Calculated properties

r²SCAN run on BaPdO2 [Cmcm] finished: enthalpy of formation = -1.80 eV/atom
r2SCANh run on Mo7Ba24PoO48 [P-1] finished: enthalpy of formation = -2.71 eV/atom